{"formula": "hexagonal Al4GeC4", "sg": "P6_3mc", "xc": "r²SCAN, without spin-orbit coupling, over all directions", "m_e* [m_e]": 0.31}
{"formula": "cubic SrCa26F54", "sg": "Fm-3m", "xc": "r²SCAN", "volume [Å³/atom]": 13.5}
{"formula": "tetragonal CuGa3P2Se2", "sg": "P-4m2", "case": "(0 0 1) slab", "xc": "r²SCAN", "surface energy σ [J/m^2]": 0.37}
{"formula": "monoclinic erbium nickelate", "xc": "r²SCAN+U", "density ρ [g/cm^3]": 8.77, "decomposition energy (negative if stable) [meV/atom]": -20}
{"formula": "YMgNi4", "sg": "F-43m", "xc": "r²SCAN", "elastic shear modulus [GPa]": 63, "Young's modulus (Y) [GPa]": 163}
{"formula": "Na2Y2B2TeO10", "sg": "P21/c", "xc": "r²SCAN+rVV10", "elastic shear modulus [GPa]": 47, "Young's modulus (Y) [GPa]": 123}
{"formula": "cubic TlBa2SbO6", "sg": "Fm-3m", "xc": "r²SCAN", "formation energy [eV atom⁻¹]": -2.11}
{"formula": "monoclinic InGa2AlO6", "sg": "C2/c", "case": "Co interstitial defect (Co_i)", "xc": "the study of a defect (r²SCAN, against HSE06's band edges)", "formation energy of the defect with the Fermi level at mid-gap, under growth conditions that favour it [eV]": 1.32, "interstitial E_f at E_F = E_g/2 (elemental chemical potential) [eV]": 1.32}
{"formula": "rhombohedral Ba3Ho4O9", "sg": "R32", "xc": "r²SCAN+rVV10", "elastic shear modulus [GPa]": 54, "Young's modulus (Y) [GPa]": 141}
{"formula": "tetragonal Ga4SbP3", "sg": "I-42m", "xc": "r²SCAN+rVV10", "density ρ [g/cm^3]": 4.67, "decomposition energy (negative if stable) [meV/atom]": 43, "crystal binding energy relative to isolated atoms [eV atom⁻¹]": 3.59}
{"formula": "Na3CuI4", "sg": "Pmn21", "xc": "HSE06", "calculated smallest direct gap [eV]": 3.75, "calculated E_g^SOC [eV]": 3.56}
{"formula": "rock-salt scandium(III) nitride", "experiment": "density 4.21 g/cm³ (cubic, theoretical density), cohesive energy 6.7 eV per atom (rock-salt)", "xc": "r²SCAN", "density ρ [g/cm^3]": 4.30, "decomposition energy (negative if stable) [meV/atom]": -280, "crystal binding energy relative to isolated atoms [eV atom⁻¹]": 6.59}
{"formula": "tetragonal CuHg2AlS4", "sg": "I-4", "xc": "r²SCAN", "electronic contribution to the dielectric constant from r2SCAN": 8.17}
{"formula": "rhombohedral HfNi6Si4", "sg": "R-3m", "case": "(0001) slab", "xc": "r²SCAN", "surface energy σ [J/m^2]": 1.98}
{"formula": "BaAu2Zn2", "sg": "I4/mmm", "case": "(112) surface", "xc": "r²SCAN+rVV10", "electron work function [eV]": 3.26}
{"formula": "Sc3Rh4Cu", "sg": "P4/mmm", "xc": "r²SCAN", "density ρ [g/cm^3]": 8.20, "decomposition energy (negative if stable) [meV/atom]": 30, "crystal binding energy relative to isolated atoms [eV atom⁻¹]": 5.53, "electronic DOS g(E_F) [per eV per atom]": 0.42}
{"formula": "orthorhombic Ca3Ni2Ge3", "sg": "Cmcm", "xc": "PBEsol", "formation energy [eV atom⁻¹]": -0.60}
{"formula": "monoclinic Cu(NH3)2(C2N3)2", "sg": "P2_1/c", "xc": "HSE06", "calculated band-gap energy [eV]": 3.87}
{"formula": "rhombohedral HfZr3N2", "sg": "R-3m", "xc": "r²SCAN+rVV10", "net magnetic moment μ [μB per atom]": 0.00}
{"formula": "monoclinic Cu6ZnGa3", "sg": "P2_1/m", "case": "(0 1 0) slab, slab: large", "xc": "BEEF-vdW, on RPBE's structures", "remark": "relaxed again to a volume 8% larger than its try's", "energy of adsorption E_ad of oxygen at the BEEF-vdW level [eV]": 0.26, "energy of adsorption E_ad of sulfur at the BEEF-vdW level [eV]": -1.03, "difference in adsorption energies ΔE_ads(O) − ΔE_ads(S) at the BEEF-vdW level [eV]": 1.29}
{"formula": "tetragonal Ni5Zn2Sb", "sg": "I4/mmm", "xc": "r²SCAN", "net magnetic moment μ [μB per atom]": 0.00}
{"formula": "tau-Co20Al3B6", "xc": "r²SCAN", "degree of elongation of the equilibrium particle shape": 1, "flatness of the Wulff construction": 1, "proportion of the equilibrium particle surface occupied by the dominant facet type [%]": 39, "area-averaged γ of the equilibrium crystal shape (ECS) [J/m^2]": 2.441, "formation energy of a 5-nanometer particle [eV atom⁻¹]": -0.012, "sphericity Ψ of the equilibrium particle shape": 0.96}
{"formula": "tetragonal Ti2Ga2Al", "sg": "P4/m", "xc": "r²SCAN+rVV10", "density ρ [g/cm^3]": 5.65, "decomposition energy (negative if stable) [meV/atom]": 8, "crystal binding energy relative to isolated atoms [eV atom⁻¹]": 4.43, "electronic DOS g(E_F) [per eV per atom]": 0.55}
{"formula": "shandite-type Ni3In2S2", "case": "(0001) slab, spin-unpolarized", "xc": "r²SCAN", "surface energy σ [J/m^2]": 0.59}
{"formula": "orthorhombic Ti3NbC4", "sg": "Cmmm", "case": "(2 0 1) slab", "xc": "r²SCAN", "surface energy σ [J/m^2]": 1.64}
{"formula": "orthorhombic Ag2NiF4", "sg": "Pbam", "xc": "r²SCAN", "net magnetic moment μ [μB per atom]": 0.00}
{"formula": "orthorhombic Cu9Al27BiAs17Se18", "sg": "Pmm2", "xc": "r²SCANh", "volume [Å³/atom]": 22.4}
{"formula": "hexagonal copper(I) arsenide (Cu3As)", "sg": "P6_3/mmc", "case": "(11-20) slab", "xc": "r²SCAN", "remark": "perhaps lowered by a distortion", "surface energy σ [J/m^2]": 0.80}
{"formula": "trigonal Sc15RhC8", "sg": "P3m1", "xc": "r²SCAN", "net magnetic moment μ [μB per atom]": 0.01}
{"formula": "rhombohedral GdSbI6", "sg": "R3", "xc": "r²SCAN+rVV10", "remark": "the magnetic order is undecided", "net magnetic moment μ [μB per atom]": 0.88}
{"formula": "orthorhombic Y2AlS", "sg": "Cmcm", "xc": "r²SCAN", "compression modulus [GPa]": 73}
{"formula": "rhombohedral Ba3Mn2IrO9", "sg": "R-3m", "xc": "r²SCAN", "density ρ [g/cm^3]": 7.14, "decomposition energy (negative if stable) [meV/atom]": 29, "crystal binding energy relative to isolated atoms [eV atom⁻¹]": 5.34}